First-principles data

Formula  Space group  Theory  Result
hexagonal FeCo3Ni3  P6_3/m, No. 176  r2SCAN  magnetization μ_0M (r2SCAN) 1.58 T
tetragonal Fe4Ni15Zn  P4/mmm, No. 123  r2SCAN  magnetization μ_0M (r2SCAN) 1.20 T; magnetocrystalline anisotropy field from self-consistent r2SCAN calculations -0.45 T; theoretical limit of the maximum energy product (self-consistent r2SCAN) 0 kJ/m³; magnetic hardness parameter κ (self-consistent r2SCAN) 0.00
PbVO3  P4mm  r2SCAN  magnetization μ_0M (r2SCAN) 0.00 T
hexagonal FeCo5Ge3  P6_3/mcm, No. 193  r2SCAN  magnetization μ_0M (r2SCAN) 0.50 T
Hf3CoN  Cmcm  r2SCAN  magnetization μ_0M (r2SCAN) 0.11 T
tetragonal Ni4Rh  I4/mmm, No. 139  r2SCAN  magnetization μ_0M (r2SCAN) 0.82 T; magnetocrystalline anisotropy field from self-consistent r2SCAN calculations 5.4 T; theoretical limit of the maximum energy product (self-consistent r2SCAN) 135 kJ/m³; magnetic hardness parameter κ (self-consistent r2SCAN) 1.82